Calculated properties

amorphous InGaZnO4 (cooled at 270 K/ps), In atom (neighbours O at 2.09, 2.15, 2.17 and 2.19 Å; nearest metal Zn at 2.97 Å; 2.38 Å from the defect) at an O vacancy holding one H (charge 0; as H on metal; the missing O was bonded to 1 In, 1 Ga and 2 Zn; nearest metals Ga at 1.8 Å, Zn at 1.9 Å, Zn at 2.2 Å, In at 2.4 Å and Zn at 3.4 Å) by r²SCAN (remark: a learned potential made the glass; it may ionize in a larger cell; this form is never the stable one in HSE06) → local s spin magnetization inside the PAW sphere 0.046 electrons, p-projected spin density integrated over the atomic PAW sphere 0.028 electrons, net spin of d character in the atom's projector augmented-wave sphere 0.009 electrons
a-InGaZnO (In:Ga:Zn = 2:1:1), H atom (neighbours Ga at 1.70 Å (which has 4 O), In at 2.04 Å (2 O); nearest O at 2.54 and 2.68 Å) at an O vacancy holding one H (charge 0; as H on metal; the missing O was bonded to 1 In, 1 Ga and 1 Zn; nearest metals Ga at 1.7 Å, Zn at 1.9 Å, In at 2.5 Å, In at 3.7 Å and In at 3.9 Å) by LAK on r2SCAN geometries (remark: a learned potential made the glass; it may ionize in a larger cell; this form is never the stable one in HSE06) → local s spin magnetization inside the PAW sphere 0.019 electrons
a-InGaZnO (In:Ga:Zn = 1:4:1), In atom (neighbours O at 2.01, 2.05, 2.07 and 2.08 Å; nearest metal Ga at 3.16 Å; 3.41 Å from the defect) at an O vacancy holding one H (charge 0; as H on metal; the missing O was bonded to 3 Ga; nearest metals Ga at 1.8 Å, Ga at 2.1 Å, Ga at 2.3 Å, Zn at 2.8 Å and Ga at 3.1 Å) by LAK on r2SCAN geometries (remark: a learned potential made the glass; this form is never the stable one in HSE06) → local s spin magnetization inside the PAW sphere 0.004 electrons, p-projected spin density integrated over the atomic PAW sphere 0.001 electrons, net spin of d character in the atom's projector augmented-wave sphere 0.000 electrons
a-In-Ga-O (cation ratio In:Ga = 1:5), Ga atom (neighbours O at 1.87, 1.87, 2.07 and 2.12 Å; nearest metal Ga at 2.97 Å; 3.71 Å from the defect) with the most spin in its sphere at an O vacancy holding one H (charge 0; as H on metal; the missing O was bonded to 1 In and 2 Ga; nearest metals Ga at 1.8 Å, Ga at 2.2 Å, In at 2.2 Å, Ga at 2.9 Å and Ga at 3.3 Å) by r²SCAN (remark: a learned potential made the glass; it may ionize in a larger cell; this form is never the stable one in HSE06) → local s spin magnetization inside the PAW sphere 0.146 electrons, p-projected spin density integrated over the atomic PAW sphere 0.106 electrons, net spin of d character in the atom's projector augmented-wave sphere 0.008 electrons
a-InGaZnO (In:Ga:Zn = 3:2:1), O atom (neighbours Ga at 1.82 Å (which has 4 O), In at 2.15 Å (4 O), Zn at 2.16 Å (5 O), Zn at 2.28 Å (4 O); 2.67 Å from the defect) at an O vacancy with one H 2.8 Å away (charge 0; as H on metal; the missing O was bonded to 1 In, 1 Ga and 2 Zn; the metals nearest to the vacant site are Ga at 2.0 Å, In at 2.0 Å, Zn at 2.2 Å, Zn at 2.5 Å and In at 3.6 Å) by LAK on r2SCAN geometries (remark: a learned potential made the glass; it may ionize in a larger cell; this form is never the stable one in HSE06) → local s spin magnetization inside the PAW sphere 0.004 electrons, p-projected spin density integrated over the atomic PAW sphere 0.041 electrons
a-Ga-Zn-O (cation ratio Ga:Zn = 5:1), Ga atom (neighbours O at 1.85, 1.85, 1.86 and 1.92 Å; nearest metal Ga at 3.00 Å; 2.15 Å from the defect) at an O vacancy with one H 2.3 Å away (charge 0; as H on metal; the missing O was bonded to 3 Ga; the metals nearest to the vacant site are Ga at 1.8 Å, Ga at 2.0 Å, Ga at 2.2 Å, Ga at 3.1 Å and Zn at 3.4 Å) by HSE06 on r2SCAN geometries (remark: a learned potential made the glass; this form is never the stable one in HSE06) → local s spin magnetization inside the PAW sphere 0.002 electrons, p-projected spin density integrated over the atomic PAW sphere 0.010 electrons, net spin of d character in the atom's projector augmented-wave sphere 0.008 electrons
amorphous In-Ga-Zn oxide (In:Ga:Zn = 2:3:1), H atom (neighbours Ga at 1.54 Å (which has 3 O); nearest O at 2.24 and 2.62 Å) at an O vacancy with one H 3.0 Å away (charge 0; as H on metal; the missing O was bonded to 2 Ga and 1 Zn; the metals nearest to the vacant site are Zn at 2.1 Å, In at 2.1 Å, In at 2.5 Å, Ga at 3.2 Å and Ga at 3.6 Å) by HSE06 on r2SCAN geometries (remark: a learned potential made the glass; this form is never the stable one in HSE06) → local s spin magnetization inside the PAW sphere 0.001 electrons
a-InGaZnO (In:Ga:Zn = 1:3:6), O atom (neighbours Ga at 1.83 Å (which has 4 O), Zn at 1.89 Å (4 O), In at 2.08 Å (3 O); 3.51 Å from the defect) at an O vacancy holding one H (charge 0; as H on metal; the missing O was bonded to 4 Zn; nearest metals Zn at 1.8 Å, Zn at 2.2 Å, Zn at 2.8 Å, Zn at 2.9 Å and In at 3.4 Å) by r²SCAN (remark: a learned potential made the glass; it may ionize in a larger cell; this form is never the stable one in HSE06) → local s spin magnetization inside the PAW sphere 0.011 electrons, p-projected spin density integrated over the atomic PAW sphere 0.057 electrons